First-principles data

Ta2NiC2 (space group I4/mmm); r²SCAN; bulk modulus: 281 GPa